{"formula": "near-interfacial As vacancy in the Al2O3/GaAs(001) heterostructure (Ga-terminated substrate)", "case": "1.7 Å into the GaAs from interface 1, the upper cation-terminated (001) face of GaAs against Al2O3", "xc": "TASK", "remark": "one site in one model; a metastable level in HSE06; includes a wider rearrangement of the stack; the same calculation in HSE06 missed its lab check", "transition level above valence band of GaAs (+1/0) [eV]": 0.82, "transition level above valence band of GaAs (0/-1) [eV]": 1.03}
{"formula": "Ga on As's site near the interface of HfO2 on GaAs(110)", "case": "5.2 Å into the GaAs from interface 1, the upper (110) face of GaAs against HfO2, at a site bonded to 4 Ga", "xc": "r2SCAN", "remark": "one site in one model; one charge is only metastable; its depth differs with its charge; the same calculation in HSE06 missed its lab check", "transition level above valence band of GaAs (+2/+1) [eV]": -0.35}
{"formula": "an As vacancy near the interface of pseudomorphic In0.5Ga0.5P on GaAs(001)", "case": "2.1 Å into the GaAs from interface 1, at a site bonded to 4 Ga", "xc": "TASK", "remark": "one site in one model; a metastable level in HSE06; the same calculation in HSE06 missed its lab check", "transition level above valence band of GaAs (+1/0) [eV]": 0.66, "transition level above valence band of GaAs (0/-1) [eV]": 0.66}
{"formula": "vacant As site close to the coherent, pseudomorphic Al0.25Ga0.75As/GaAs(001) interface", "case": "7.8 Å into the Al0.25Ga0.75As from interface 2, at a site bonded to 1 Al + 3 Ga", "xc": "TASK", "remark": "one site in one model; one charge is only metastable; the same calculation in HSE06 missed its lab check", "transition level above valence band of GaAs (+3/+2) [eV]": -0.12, "transition level above valence band of GaAs (+3/+1) [eV]": -0.31, "transition level above valence band of GaAs (+2/+1) [eV]": -0.51}